Computed values

compound; functional; remark; n-type Schottky barrier height [eV]; p-type Schottky barrier height [eV]
Cmmm Nb5B6(010) on P-31m Li2ZrF6(10-11); r²SCAN+rVV10 with HSE06 band edges; this method failed a lab check: a barrier's change between two metals on one substrate; 1.51; 7.48